{"formula": "RhCo3Ni2", "sg": "P3m1", "xc": "HSE", "remark": "doubtful: it includes the strain energy of another functional's geometry", "formation energy per atom [eV atom⁻¹]": -0.03}
{"formula": "ZrTe2", "sg": "R-3m", "case": "sheet, 1 layer", "xc": "r²SCAN+D3(BJ)-ATM+SOC", "remark": "doubtful: it includes the strain energy of another functional's geometry", "formation energy per atom [eV atom⁻¹]": -0.97}
{"formula": "Mo2GaB", "sg": "P63/mmc", "xc": "PET-MAD-S 1.6 (machine-learned potential)", "formation energy per atom [eV atom⁻¹]": -0.26}
{"formula": "MgAg2TeSe4", "sg": "Imma", "xc": "GGA-PBEsol", "formation energy per atom [eV atom⁻¹]": -0.32}
{"formula": "Sn6Te2Se3", "sg": "C2", "xc": "GGA-PBEsol", "formation energy per atom [eV atom⁻¹]": -0.25}
{"formula": "Sn5HgSe6", "sg": "C2/m", "xc": "PET-MAD-S 1.6 (machine-learned potential)", "formation energy per atom [eV atom⁻¹]": -0.37}
{"formula": "Hf2Ta2V3C7", "sg": "R-3m", "xc": "PET-OMat-S (machine-learned potential)", "formation energy per atom [eV atom⁻¹]": -0.63}
{"formula": "Hf2ZrIr9", "sg": "P4/mmm", "xc": "PET-OMat-S (machine-learned potential)", "formation energy per atom [eV atom⁻¹]": -0.79}
{"formula": "ScPdSi", "sg": "Pnma", "xc": "SevenNet-l3i5 (machine-learned potential)", "formation energy per atom [eV atom⁻¹]": -0.99}
{"formula": "Li2CN2", "sg": "I4/mmm", "xc": "LAK", "remark": "doubtful: it includes the strain energy of another functional's geometry", "formation energy per atom [eV atom⁻¹]": -0.85}
{"formula": "BaIn2Ir4Sn4", "sg": "I-42m", "xc": "LDA", "remark": "doubtful: it includes the strain energy of another functional's geometry", "formation energy per atom [eV atom⁻¹]": -0.39}
{"formula": "ordered Ta0.5Nb0.5W3S6Se2", "sg": "Imm2", "xc": "SevenNet-0 (machine-learned potential)", "remark": "doubtful: it includes the strain energy of another functional's geometry", "formation energy per atom [eV atom⁻¹]": -0.81}
{"formula": "Sc4GeAs2Se", "sg": "P2/m", "xc": "r²SCAN+SOC", "remark": "doubtful: it includes the strain energy of another functional's geometry", "formation energy per atom [eV atom⁻¹]": -1.53}
{"formula": "AgAsS", "sg": "Pnma", "xc": "LDA", "remark": "doubtful: it includes the strain energy of another functional's geometry", "formation energy per atom [eV atom⁻¹]": -0.07}
{"formula": "Pb6Te3SeS2", "sg": "Pmmm", "xc": "PET-OMat-S (machine-learned potential)", "formation energy per atom [eV atom⁻¹]": -0.45}
{"formula": "LaY5As5P", "sg": "Cm", "xc": "WC", "remark": "doubtful: it includes the strain energy of another functional's geometry", "formation energy per atom [eV atom⁻¹]": -1.62}